Simulation summary

With DFT (r2SCAN), we obtain for hole self-trapping in anhydrite (calcium sulphate) an E_ST of 0.80 eV, a level position above the VBM of 2.23 eV and an energy cost of the lattice distortion of 1.43 eV.

With DFT (r2SCAN), we obtain for electron self-trapping in CsNO2 (cesium nitrite) (space group P3121) an E_ST of 1.29 eV, an E_c − E_t of 2.69 eV, an energy cost of the lattice distortion of 1.40 eV and an activation energy for hopping of 0.41 eV.